Calculated properties

Q: What does r2SCAN meta-GGA give for CsZr6Se8 in Pmm2?
A: The formation energy is -1.51 eV per atom.

Q: What does r2SCAN+rVV10 give for MgIn30TcSe40S8 in P1?
A: The formation energy is -0.63 eV per atom.

Task: estimate the r2SCAN+rVV10 result for Ba5Sb4Te3 in P-3m1.
Answer: formation energy -1.45 eV per atom

Q: What does r2SCAN meta-GGA give for Zn2SnS4 in I-4?
A: The formation energy is -0.73 eV per atom.